First-principles data

the decomposition of adsorbed Al(Me-amd)Cl2 into adsorbed Al(Me-amd)Cl and one chlorine adatom on the Al/Rh-terminated (110) surface of RhAl (Me-amd: N,N'-dimethylacetamidinate) was studied in RPBE//rev-vdW-DF2, where its energy barrier for the surface reaction from the adsorbed initial state equals 0.07 eV and its apparent activation energy relative to the gas-phase reactant equals 0.15 eV.